Calculated properties

With r2SCAN, we obtain for LiYbRhSb in F-43m, No. 216 a density of 9.306 g/cm³, a mean distance to the nearest neighbour of 2.862 Å, a lattice constant a of 6.610 Å and a mean distance from the Yb site to its 8 nearest neighbours of 2.862 Å.
Calculations on HfSTe in F-43m, No. 216 with PBEsol yield a density of 6.999 g/cm³, a mean distance to the nearest neighbour of 2.644 Å, a lattice constant a of 10.87 Å and a mean distance from the Hf site to its 6 nearest neighbours of 2.701 Å.